Computed values

formula  space group  case  functional  mean outward shift of the defect site's first shell of neighbours [Å]  largest shift of a host atom [Å]
AlCo2Nb  P4/mmm  neutral Al-on-Co antisite defect (Al_Co), 32-site supercell  DFT (PBE)  0.045  0.127
PbLi8O6  R-3  neutral O vacancy (V_O), 30-site supercell  DFT (PBEsol)  0.188  0.598
ScLaH4  R-3m  neutral Sc vacancy (V_Sc), 24-site supercell  DFT (PBE)  0.295  0.339
TiSnPb2O6  R3m  neutral Ti-on-Pb antisite defect (Ti_Pb) (site 2 of 2), 30-site supercell  DFT (PBEsol)  -0.025  0.148